harmonic transition-state theory on optB88-vdW//rev-vdW-DF2 predicts that the reaction SiHI2* → SiHI* + I* on Si-terminated C49-TiSi2(021) (axes a < c < b) (remark: the same calculation in rev-vdW-DF2 missed its lab check on barriers; the saddle has no imaginary mode on a rigid slab; the surface itself rearranges) has a log10 of the backward rate constant in site⁻¹ s⁻¹ at 300 °C and unit coverages of 7.4.

harmonic transition-state theory on rev-vdW-DF2 gives the reaction cyclo[CCCHCHCH]* → CCHCHCHC* on Mo(110) precovered with 10.7 O per nm² (1.12 nm² cell) (remark: this method missed its lab check on clean surfaces' barriers; the layer rearranges into a higher form than its reference, and a lower one may exist; the layer has a lower arrangement that the search missed; the barrier may be far too high, as the path may not begin at the reactant's lowest pose) a log10(k_rev/s⁻¹) at 300 °C of 1.8.

harmonic transition-state theory on RPBE//rev-vdW-DF2 predicts that the dissociation of adsorbed RhH(PF3)2 into adsorbed Rh(PF3)2 and H on Rh(111) has a log10 of the backward rate constant in site⁻¹ s⁻¹ at 300 °C and unit coverages of 12.3.

harmonic transition-state theory on optB88-vdW//rev-vdW-DF2 gives the reaction Ru(chd)(CO)3* → Ru(CO)3* + chd* on Ru(10-11) (chd: 1,3-cyclohexadiene) (remark: the same calculation in rev-vdW-DF2 missed its lab check on barriers; a ligand is bound by another atom than usual; the saddle has no imaginary mode on a rigid slab; the barrier may be too low, as DFT didn't follow the whole path; an earlier saddle may be higher) a log10 of the backward rate constant in site⁻¹ s⁻¹ at 300 °C and unit coverages of 8.0.

harmonic transition-state theory on r2SCAN+rVV10//rev-vdW-DF2 predicts that SiHCl3* → SiCl3* + H* on O-precovered, Si-terminated tetragonal MoSi2(112) (12.1 O/nm²) (A = 1.24 nm²) (remark: the same calculation in rev-vdW-DF2 missed its lab check on clean surfaces' barriers; the surface itself rearranges; the layer rearranges into a lower form than its reference; the layer has a lower arrangement that the search missed; may include a further rebuilding of the surface; only an estimate, as no saddle converged) has a log10 of the backward rate constant in site⁻¹ s⁻¹ at 300 °C and unit coverages of -0.1.

harmonic transition-state theory on r2SCAN+rVV10//rev-vdW-DF2 gives Mo(NH2)(CO)2* → Mo(NH2)(CO)* + CO* on the Mo/N-terminated β-Mo2N(001) surface (remark: the same calculation in rev-vdW-DF2 missed its lab check on barriers) a log10 of the backward rate constant in site⁻¹ s⁻¹ at 300 °C and unit coverages of 8.1.

harmonic transition-state theory on rev-vdW-DF2 predicts that the reaction Al(acac)I2* → Al(acac)I* + I* on Al-terminated θ-CuAl2(001) (acac: acetylacetonate) (remark: this method missed its lab check on barriers; the surface itself rearranges) has a log10 of the backward rate constant in site⁻¹ s⁻¹ at 300 °C and unit coverages of 10.1.